KTiS$_{2}$ (potassium titanium sulfide) (space group R3m) by r²SCAN -> heat of formation -1.58 eV per atom
FeNi$_{6}$Cu intermetallic (space group P4/mmm) by r²SCAN -> interband ε$_{2}$ at 0.5 eV 41, interband ε$_{2}$ at 0.75 eV 42, interband ε$_{2}$ at 1 eV 37, interband ε$_{2}$ at 1.25 eV 43, interband ε$_{2}$ at 1.5 eV 36, interband ε$_{2}$ at 2 eV 24